First-principles data

Crystal  Space group  Theory  Remark  Energy of mixing ΔE_mix (reference states: MnBiS₂ and CoBiS₂, both in space group R-3m) [meV/atom]
MnCo2Bi3S6  C2/m  HISS  doubtful  22.40